Calculated properties

Q: What does DFT (r2SCAN) give for Zr$_{2}$Pt$_{6}$B [Fm$\bar{3}$m]?
A: The cell volume per atom is 15.7 Å³/atom.

Q: What does r²SCAN+D3(BJ) give for Ti$_{2}$HfMoC$_{4}$ [C2/m] (cell parameters taken from Ti$_{2}$VMoC$_{4}$)?
A: The calculated E$_{gap}$ is 0.00 eV.

Task: estimate the DFT (r2SCAN) result for IrO$_{2}$ [Pa$\bar{3}$] (+3% equibiaxial strain in (001), other strain components zero).
Answer: average DOS within approximately ±0.4 eV of the Fermi level 0.653 states/eV per atom, strain energy 37.06 meV/atom and average in-plane stress (σ$_{xx}$ + σ$_{yy}$)/2 (tensile > 0) 19.19 GPa

Q: What does v2-sregTM give for HfV$_{2}$C$_{2}$ [C2/m] (Immm atomic arrangement)?
A: The average DOS within approximately ±0.4 eV of the Fermi level is 0.380 states/eV per atom.

Q: What does r²SCAN+rVV10 give for TiNiCl$_{6}$ [P$\bar{3}$1m]?
A: The effective mass of electrons is 3.15 m0.

Task: estimate the DFT (PBEsol) result for In$_{7}$GaAs$_{4}$Bi$_{4}$ [Pm] (ε_[010] = -0.5%, uniaxial).
Answer: strain energy 0.108 meV/atom and uniaxial stress σ (positive in tension) -0.215 GPa

Q: What does r²SCAN+D3(BJ) give for C$_{7}$H$_{5}$IO$_{2}$ [P2$_{1}$] (at p = 3 GPa)?
A: The maximum first-shell H–neighbour separation r$_{max}$ is 1.084 Å and the relative volume change is -13.63 %.

Task: estimate the DFT (r2SCAN) result for a free-standing 2D crystal of Cd$_{2}$SeTe.
Answer: average DOS within approximately ±0.2 eV of the Fermi level 0.162 states/eV per atom